Calculated properties

| crystal | symmetry | functional | result |
|---|---|---|---|
| ScRhSb | F-43m | isotropic Eliashberg theory in PBEsol | isotropic Eliashberg T_c 0.5 K |
| HfZrO4 | P2_12_12 | DFT-r2SCAN | d_h 0.0 pC/N; max. piezoelectric shear coefficient d_shear 4.5 pC/N; maximum thickness-shear mode (TSM) coupling k² 0.3 % |